Simulation summary

| Crystal | Space group | Theory | Electron mass (at 14° from c) [m_e] |
|---|---|---|---|
| C14H14F6N2O6S2 | P-1 | r2SCAN+rVV10 | 19 |